Compound & Symmetry & Method & Relative energy vs. the wurtzite polymorph [meV/atom] \\
\hline
gallium nitride (GaN) & P4$_{2}$/mnm, tetragonal & vdW-DF3-opt1 & 60.68 \\